ZnSiPSb (I2$_{1}$2$_{1}$2$_{1}$) by PET-OMAD-S+D3(BJ) (machine-learned potential) -> formation energy per atom -0.03 eV/atom
HfZr$_{2}$GeO$_{8}$ (P$\bar{4}$2m) by DFT (r2SCAN) -> density 7.214 g/cm3, mean nearest-neighbour (NN) spacing 1.956 Å, unit-cell parameter a 5.058 Å, unit-cell parameter c 5.052 Å, average of the 4 shortest interatomic distances from the Ge site 1.782 Å